| compound | symmetry | theory | computed energy gap [eV] |
|---|---|---|---|
| LuAP (LuAlO3) | P63/mmc | HSE06@PBE | 5.5 |